{"compound": "bare Ru(0001) surface", "system": "tris(acetylacetonato)ruthenium adsorbed on a full inhibitor layer of acetic acid (bound by AcOH → C2H3O2* + ½ H2; 7.6 per nm²), 1.57 nm² cell, gas at 10 Pa", "method": "transition-state theory on r2SCAN+rVV10", "remark": "not checked against measurements; with estimated vibrations", "log10(θ) at adsorption-desorption equilibrium for the intact molecule, 250 °C, reactions ignored": -10.7}
{"compound": "a-SiO2 with an OH site density of 4.1 sites/nm²", "system": "reaction C10H23Si* + H2O → C10H24OSi + H* at a full inhibitor layer of (dimethylamino)dimethyl(octyl)silane (bound by SiMe2(nOct)(NMe2) + H* → SiC10H23* + C2H7N; 2.8 per nm²), 1.45 nm² cell", "method": "ωB97M-V//r2SCAN+rVV10", "remark": "r2SCAN+rVV10 missed its lab check on layers' densities and losses; one patch of a glass that a learned potential made; the reference surface relaxed to a lower form; the slab has a lower form", "barrier height measured from the adsorbed state [eV]": 1.24, "apparent activation energy relative to the separated reactants [eV]": 0.85, "energy of the adsorbed products relative to the separated reactants [eV]": -0.17, "ΔE_rxn (separated reactants → separated products) [eV]": 1.28, "E_des of the gaseous product [eV]": 1.45}